Relaxed structures from a DFT study of In on Al's site at the Al core of the 90° Shockley partial in AlAs (F-43m)

They can include metastable forms and reference structures, such as a clean host or a free molecule. Learned potentials proposed many of the starting structures, and made any amorphous part.

The defect in the dipole's cell (Al287As288In, charge -2), relaxed in r2SCAN:
576
Lattice="19.6482 -19.728 0.0167 22.0094 19.728 -0.0284 0 0 16.0645" pbc="T T T"
Al 22.724 -16.023 0.011
As 22.626 -13.559 0.01
Al 17.999 -12.737 0.009
Al 24.913 -12.686 0.008
As 10.988 -10.266 0.015
As 17.977 -10.271 0.009
As 24.892 -10.239 0.009
Al 20.301 -9.448 0.011
Al 27.205 -9.443 0.002
As 20.345 -6.985 0.015
As 27.228 -6.992 0.014
Al 22.667 -6.153 0.016
Al 29.541 -6.204 0.032
Al 8.611 -6.135 0.019
Al 15.719 -6.149 0.006
As 8.521 -3.681 0.024
As 15.855 -3.692 0.006
As 22.804 -3.691 0.019
As 29.602 -3.746 0.029
Al 3.808 -2.86 0.003
Al 18.219 -2.87 0.018
Al 25.136 -2.859 0.021
As 18.595 -0.428 0.017
Al 1.082 0.416 0.018
Al 20.92 0.42 0.02
As 35.464 2.824 -0.015
As 21.198 2.875 0.012
As 14.403 3.017 -0.005
Al 23.532 3.708 0.017
Al 16.689 3.757 0.011
As 30.646 6.128 0.013
As 16.754 6.198 0.013
As 23.636 6.17 0.009
Al 12.155 6.991 -0.013
Al 19.049 7.005 0.007
Al 25.969 6.983 0.015
Al 32.986 6.968 -0.006
As 12.147 9.429 0
As 25.998 9.449 0.002
As 19.064 9.456 0.005
Al 14.461 10.195 0.011
Al 21.364 10.286 -0.003
Al 28.326 10.276 0.007
As 14.443 12.627 0.029
As 21.318 12.744 -0.012
As 28.297 12.742 -0.01
Al 16.719 13.482 -0.021
Al 23.625 13.57 -0.015
As 3.418 -0.413 0.074
Al 7.921 0.405 0.058
Al 30.636 3.644 0.06
Al 31.929 -3.03 0.162
Al 13.976 0.619 0.269
As 32.481 -0.623 0.548
Al 11.657 0.61 1.39
As 34.778 -0.627 1.691
As 12.261 -3.581 1.867
As 10.966 2.936 1.934
As 16.96 -16.85 2.009
Al 19.271 -16.019 2.016
As 19.165 -13.559 2.016
As 26.06 -13.518 1.994
Al 14.468 -12.77 2.016
Al 21.477 -12.734 2.016
As 14.474 -10.283 2.013
As 21.452 -10.273 2.017
As 28.33 -10.267 2.007
Al 16.81 -9.45 2.019
Al 30.641 -9.502 2.022
Al 9.828 -9.41 2.032
Al 23.759 -9.432 2.021
As 30.629 -7.071 2.037
As 16.859 -6.979 2.027
As 23.799 -6.977 2.023
As 9.842 -6.915 2.023
Al 19.2 -6.158 2.025
Al 26.112 -6.156 2.024
Al 12.192 -6.067 1.957
As 5.028 -3.667 2.02
As 19.344 -3.695 2.034
As 26.228 -3.699 2.029
Al 35.136 -3.053 1.98
Al 21.692 -2.855 2.029
Al 14.704 -2.819 1.995
As 22.061 -0.407 2.02
As 28.864 -0.443 2.024
Al 17.547 0.407 2.046
Al 24.438 0.417 2.005
Al 39.29 0.42 1.98
As 4.223 2.872 1.998
As 17.768 2.868 2.018
As 24.703 2.875 2.012
Al 34.17 3.568 1.999
Al 20.072 3.705 2.022
Al 27.077 3.661 2.031
Al 6.485 3.761 1.961
Al 13.232 3.799 1.981
As 27.144 6.14 2.015
As 34.146 6.076 1.99
As 13.292 6.234 2.012
As 20.178 6.165 2.015
Al 8.708 7.022 1.966
Al 15.602 6.988 2.02
Al 22.489 6.999 2.016
Al 29.49 6.952 2.041
As 15.609 9.428 2.029
As 29.514 9.443 2.014
As 22.52 9.462 2.007
Al 17.902 10.258 2.012
Al 24.838 10.29 2.007
As 17.859 12.709 2.007
As 24.807 12.756 1.996
Al 20.146 13.553 1.995
Al 27.129 13.595 1.999
As 20.027 16.009 1.979
Al 22.311 16.851 1.977
As 21.969 19.304 1.984
Al 32.944 -6.353 2.069
Al 28.55 -2.895 2.053
Al 7.354 -2.79 2.058
As 15.271 -0.424 2.076
Al 4.638 0.424 2.051
As 31.749 2.801 2.086
As 32.915 -3.955 2.152
As 7.024 -0.34 2.194
Al 31.154 0.391 2.304
As 11.797 -0.392 3.696
Al 11.199 -2.764 3.934
As 38.072 -0.42 3.92
Al 35.608 0.339 3.882
As 20.436 -16.849 4.019
Al 22.737 -16.019 4.024
As 15.66 -13.588 4.019
As 22.629 -13.559 4.022
Al 17.986 -12.751 4.022
Al 24.928 -12.724 4.018
As 10.991 -10.288 4.03
As 17.975 -10.284 4.022
As 24.894 -10.269 4.023
Al 20.298 -9.454 4.024
Al 27.198 -9.453 4.019
Al 13.312 -9.41 4.013
As 20.351 -6.992 4.026
As 27.214 -7.008 4.031
As 13.337 -6.917 3.996
Al 29.52 -6.218 4.044
Al 15.697 -6.126 4.031
Al 22.67 -6.147 4.029
Al 8.682 -6.013 4.031
As 36.262 -3.762 4.032
As 15.803 -3.659 4.044
As 22.815 -3.692 4.031
As 8.713 -3.495 4.035
Al 3.785 -2.87 4.017
Al 18.189 -2.855 4.033
Al 25.146 -2.853 4.048
As 3.433 -0.418 4.01
As 25.51 -0.411 4.038
Al 1.109 0.421 3.994
Al 20.921 0.419 4.04
As 35.409 2.812 3.988
As 14.322 2.863 3.973
As 21.211 2.874 4.023
As 7.561 3.02 3.996
Al 16.622 3.685 4.015
Al 23.547 3.705 4.021
Al 37.746 3.666 3.98
Al 9.861 3.793 3.96
As 16.721 6.143 4.024
As 9.854 6.237 3.967
As 23.65 6.173 4.016
Al 32.986 6.942 4.011
Al 12.151 7.024 4.014
Al 19.024 6.973 4.02
Al 25.983 6.996 4.017
As 19.05 9.429 4.015
As 12.145 9.458 4.021
As 26.021 9.472 4.009
Al 14.461 10.214 4.045
Al 21.351 10.271 4.013
Al 28.354 10.315 4.014
As 21.309 12.73 4.002
As 28.358 12.806 4.001
Al 16.705 13.515 4.019
Al 23.614 13.56 3.999
As 23.492 16.018 3.985
Al 18.857 16.867 3.973
As 29.558 -3.787 4.07
Al 31.838 -2.965 4.128
As 32.277 -0.625 4.108
As 18.577 -0.413 4.091
Al 14.093 0.39 4.051
As 28.22 2.831 4.058
Al 30.619 3.596 4.123
As 30.648 6.094 4.065
As 14.439 12.643 4.073
Al 27.894 0.358 4.153
Al 8.049 0.621 4.272
Al 10.366 0.608 5.395
Al 39.273 0.407 5.924
As 10.978 2.942 5.944
As 16.94 -16.859 6.016
Al 19.259 -16.029 6.023
As 19.159 -13.566 6.03
As 26.059 -13.515 6.039
Al 14.489 -12.747 6.025
Al 21.473 -12.739 6.03
As 14.482 -10.269 6.017
As 21.447 -10.276 6.032
As 28.338 -10.264 6.024
Al 30.645 -9.478 6.043
Al 9.827 -9.414 6.035
Al 16.816 -9.45 6.028
Al 23.754 -9.433 6.025
As 16.865 -6.985 6.025
As 23.795 -6.978 6.036
As 9.84 -6.92 6.032
Al 19.202 -6.164 6.031
Al 26.109 -6.154 6.039
Al 12.187 -6.067 6.023
As 5.003 -3.702 6.016
As 19.34 -3.707 6.029
As 12.247 -3.577 6.027
Al 21.681 -2.865 6.032
Al 35.121 -2.908 6.037
Al 7.316 -2.811 6.021
As 34.859 -0.459 6.03
As 22.032 -0.419 6.035
Al 24.359 0.425 6.023
As 4.213 2.879 6.021
As 17.744 2.861 6.027
As 24.681 2.882 6.034
Al 34.226 3.63 6.033
Al 13.266 3.73 5.989
Al 20.062 3.69 6.025
Al 27.044 3.697 6.041
Al 6.485 3.763 6.029
As 34.178 6.118 6.018
As 13.287 6.181 6.007
As 20.172 6.154 6.026
As 27.129 6.167 6.032
Al 8.712 7.019 5.986
Al 15.592 6.971 6.033
Al 22.486 6.986 6.022
As 15.607 9.415 6.047
As 22.516 9.45 6.018
As 29.509 9.455 6.027
Al 17.903 10.243 6.023
Al 24.834 10.275 6.016
As 17.868 12.691 6.014
As 24.797 12.738 6.005
Al 20.148 13.557 6.006
Al 27.116 13.569 6.003
As 20.027 16.017 5.982
Al 22.313 16.858 5.989
As 21.988 19.316 5.966
As 30.64 -7.044 6.053
Al 32.939 -6.265 6.092
As 32.903 -3.838 6.145
As 26.232 -3.706 6.055
Al 14.662 -2.797 6.07
Al 28.531 -2.805 6.064
As 29.125 -0.453 6.091
As 6.741 -0.413 6.075
Al 4.468 0.416 6.053
Al 17.378 0.414 6.083
As 31.895 2.758 6.134
Al 29.476 6.969 6.051
As 14.99 -0.35 6.198
Al 32.429 0.311 6.29
As 10.22 -0.402 7.695
Al 10.832 -2.786 7.938
Al 27.791 0.371 7.911
Al 35.999 0.404 7.939
As 20.424 -16.853 8.033
Al 22.722 -16.021 8.04
As 15.674 -13.557 8.038
As 22.626 -13.558 8.037
Al 17.999 -12.735 8.04
Al 24.912 -12.684 8.027
As 10.982 -10.281 8.048
As 17.975 -10.271 8.041
As 24.892 -10.238 8.034
Al 13.315 -9.439 8.029
Al 20.298 -9.45 8.041
Al 27.204 -9.443 8.031
As 13.362 -6.961 8.01
As 20.338 -6.989 8.045
As 27.225 -6.995 8.045
Al 15.713 -6.154 8.035
Al 22.658 -6.156 8.043
Al 8.609 -6.135 8.04
As 36.28 -3.8 8.011
As 8.517 -3.68 8.036
As 15.848 -3.697 8.034
As 22.782 -3.698 8.048
Al 3.805 -2.866 8.033
Al 18.211 -2.874 8.041
Al 25.104 -2.856 8.035
As 18.584 -0.433 8.033
As 25.428 -0.41 8.042
As 38.298 -0.436 7.999
Al 1.088 0.416 8.03
Al 7.917 0.399 8.035
Al 20.902 0.42 8.026
As 28.19 2.835 8.043
As 35.469 2.835 8.036
As 7.624 2.879 8.006
As 21.195 2.873 8.038
As 14.402 3.014 8.024
Al 23.529 3.707 8.037
Al 37.783 3.707 8.01
Al 9.878 3.771 7.957
Al 16.688 3.753 8.038
As 9.85 6.215 7.989
As 16.754 6.194 8.04
As 23.634 6.169 8.036
Al 32.972 6.949 8.021
Al 12.157 6.99 8.015
Al 19.051 7 8.035
Al 25.966 6.986 8.039
As 12.15 9.429 8.021
As 19.065 9.451 8.032
As 25.996 9.452 8.03
Al 21.364 10.282 8.025
Al 28.326 10.273 8.034
As 21.319 12.74 8.013
As 28.296 12.74 8.018
Al 16.716 13.488 8.021
Al 23.624 13.566 8.013
As 23.506 16.024 7.997
Al 18.881 16.828 8.005
Al 29.534 -6.202 8.059
As 29.586 -3.755 8.067
As 3.419 -0.419 8.084
Al 30.593 3.58 8.09
As 30.639 6.084 8.054
Al 14.454 10.223 8.052
As 14.428 12.664 8.083
Al 31.898 -3.03 8.217
Al 13.976 0.615 8.295
As 32.402 -0.62 8.684
Al 11.651 0.612 9.409
As 34.717 -0.614 9.76
As 12.255 -3.576 9.894
As 16.976 -16.843 10.036
Al 19.285 -16.015 10.046
As 19.171 -13.556 10.046
As 26.055 -13.507 10.015
Al 14.466 -12.769 10.046
Al 21.482 -12.735 10.047
As 14.469 -10.283 10.044
As 21.449 -10.276 10.047
As 28.333 -10.27 10.034
Al 30.651 -9.517 10.045
Al 23.755 -9.441 10.049
Al 26.098 -6.173 10.048
Al 12.187 -6.064 9.985
As 5.016 -3.687 10.049
As 26.186 -3.716 10.048
Al 35.139 -3.034 10.022
Al 14.702 -2.82 10.025
As 28.762 -0.458 9.993
Al 24.306 0.436 10.031
Al 39.353 0.433 10.005
As 4.221 2.873 10.025
As 10.964 2.937 9.963
As 17.769 2.864 10.046
Al 34.178 3.575 10.032
Al 27.047 3.685 10.049
Al 6.48 3.775 9.981
Al 13.233 3.797 10.011
As 34.137 6.079 10.026
As 13.294 6.232 10.041
As 20.178 6.16 10.045
Al 8.709 7.02 9.994
Al 15.604 6.985 10.047
Al 22.487 6.996 10.044
As 29.511 9.441 10.043
As 22.518 9.458 10.036
Al 17.907 10.25 10.042
Al 24.834 10.285 10.037
As 17.869 12.7 10.035
As 24.802 12.748 10.026
Al 20.156 13.544 10.026
Al 27.122 13.581 10.029
As 20.044 16.001 10.009
Al 22.327 16.846 10.009
As 22.016 19.303 10.02
Al 16.807 -9.452 10.05
Al 9.824 -9.406 10.058
As 30.641 -7.089 10.05
As 16.851 -6.982 10.058
As 23.786 -6.986 10.051
As 9.837 -6.91 10.051
Al 32.934 -6.308 10.135
Al 19.191 -6.163 10.055
As 19.323 -3.701 10.065
Al 21.663 -2.861 10.054
Al 28.497 -2.918 10.058
Al 7.34 -2.818 10.068
As 6.957 -0.389 10.114
As 15.283 -0.427 10.095
As 21.97 -0.409 10.062
Al 4.612 0.422 10.067
Al 17.556 0.404 10.072
As 24.674 2.884 10.052
Al 20.072 3.7 10.051
As 27.13 6.157 10.051
Al 29.482 6.949 10.063
As 15.612 9.426 10.054
As 31.744 2.764 10.15
As 32.889 -3.879 10.251
Al 31.021 0.387 10.432
As 11.836 -0.402 11.725
As 38.128 -0.422 11.933
Al 35.74 0.409 11.856
As 15.672 -13.568 12.049
Al 24.925 -12.736 12.049
Al 27.186 -9.488 12.048
Al 13.311 -9.405 12.045
As 13.334 -6.913 12.027
As 29.48 -3.919 12.047
As 36.285 -3.773 12.048
Al 11.196 -2.769 11.967
As 25.381 -0.416 12.049
Al 1.136 0.422 12.035
Al 27.694 0.407 11.978
As 14.325 2.863 12.005
As 35.448 2.855 12.014
As 7.551 3.102 12.021
Al 16.626 3.681 12.046
Al 37.786 3.696 12.007
Al 9.858 3.813 11.982
As 9.863 6.253 12
Al 12.161 7.029 12.045
Al 32.982 6.956 12.04
As 19.054 9.423 12.046
As 26.018 9.478 12.044
Al 21.354 10.265 12.045
Al 28.352 10.317 12.042
As 21.315 12.724 12.034
As 28.356 12.804 12.032
Al 16.722 13.501 12.047
Al 23.619 13.555 12.033
As 23.499 16.013 12.02
Al 18.88 16.852 12
As 20.441 -16.851 12.053
Al 22.741 -16.024 12.058
As 22.627 -13.566 12.055
Al 17.998 -12.742 12.052
As 10.986 -10.277 12.061
As 17.976 -10.279 12.054
As 24.881 -10.286 12.054
Al 20.299 -9.455 12.055
As 27.182 -7.051 12.057
As 20.341 -6.994 12.058
Al 29.499 -6.334 12.059
Al 22.659 -6.158 12.057
Al 15.694 -6.126 12.064
Al 8.679 -6.006 12.061
As 15.798 -3.658 12.078
As 22.782 -3.701 12.06
As 8.7 -3.486 12.067
Al 3.792 -2.879 12.052
Al 18.183 -2.856 12.071
Al 25.103 -2.872 12.054
As 3.455 -0.423 12.053
As 18.559 -0.413 12.136
Al 14.127 0.387 12.077
Al 20.893 0.423 12.097
As 28.201 2.841 12.078
As 21.2 2.876 12.063
Al 23.53 3.716 12.058
As 16.724 6.138 12.051
As 30.64 6.106 12.096
As 23.643 6.18 12.054
Al 19.027 6.967 12.051
Al 25.974 7.005 12.053
As 12.151 9.461 12.053
Al 14.469 10.206 12.07
As 14.453 12.635 12.098
Al 31.7 -3.053 12.25
Al 30.616 3.616 12.151
In 8.187 0.549 12.274
As 31.176 -0.634 12.757
Al 10.525 0.604 13.506
As 28.899 -0.611 13.851
As 34.839 -0.483 13.888
As 16.952 -16.854 14.047
As 14.489 -10.253 14.049
Al 35.126 -2.947 14.036
Al 39.296 0.417 13.959
As 10.982 2.969 13.975
Al 13.277 3.739 14.022
As 13.291 6.188 14.041
As 34.192 6.159 14.045
Al 8.71 7.016 14.02
As 17.879 12.685 14.043
As 24.792 12.732 14.042
Al 20.157 13.553 14.037
Al 27.111 13.557 14.036
As 20.04 16.015 14.013
Al 22.325 16.857 14.023
As 22.004 19.316 14.001
Al 19.27 -16.027 14.058
As 19.161 -13.565 14.063
As 26.054 -13.508 14.081
Al 14.506 -12.727 14.058
Al 21.475 -12.744 14.064
As 21.442 -10.283 14.066
As 28.335 -10.269 14.059
Al 23.748 -9.451 14.06
Al 30.647 -9.496 14.081
Al 9.826 -9.404 14.068
Al 16.823 -9.441 14.061
As 30.638 -7.062 14.089
As 16.868 -6.978 14.059
As 23.775 -6.998 14.067
As 9.837 -6.91 14.066
Al 32.946 -6.308 14.114
Al 19.205 -6.16 14.067
Al 26.088 -6.203 14.069
Al 12.187 -6.066 14.057
As 26.16 -3.753 14.07
As 4.994 -3.72 14.052
As 19.342 -3.703 14.067
As 12.248 -3.578 14.061
Al 28.475 -3.031 14.053
Al 21.683 -2.864 14.075
Al 7.305 -2.835 14.079
Al 14.664 -2.796 14.106
As 22.032 -0.416 14.085
Al 4.473 0.412 14.105
Al 17.379 0.416 14.133
Al 24.353 0.44 14.077
As 4.214 2.875 14.058
As 17.742 2.863 14.065
As 24.674 2.891 14.069
Al 20.058 3.692 14.067
Al 27.032 3.702 14.065
Al 34.268 3.688 14.06
Al 6.48 3.773 14.065
As 20.169 6.155 14.064
As 27.128 6.17 14.065
Al 15.599 6.963 14.061
Al 22.482 6.988 14.062
Al 29.471 6.987 14.08
As 15.615 9.404 14.07
As 22.513 9.449 14.055
As 29.506 9.467 14.058
Al 17.909 10.237 14.053
Al 24.831 10.272 14.053
As 32.913 -3.875 14.167
As 6.709 -0.469 14.231
As 14.994 -0.349 14.239
As 31.939 2.83 14.159
Al 32.612 0.438 14.399
As 10.223 -0.412 15.755
Al 35.953 0.382 15.877
As 13.367 -6.956 16.044
As 36.282 -3.801 16.024
Al 10.84 -2.799 15.978
As 25.568 -0.413 16.018
As 38.265 -0.436 15.995
Al 27.959 0.414 16.02
As 7.625 2.881 16.04
As 28.242 2.863 16.046
Al 37.783 3.698 16.041
Al 9.878 3.773 16.001
As 9.849 6.216 16.024
As 23.507 16.029 16.037
Al 18.881 16.829 16.024
As 20.423 -16.852 16.073
As 15.674 -13.562 16.07
Al 13.323 -9.431 16.064
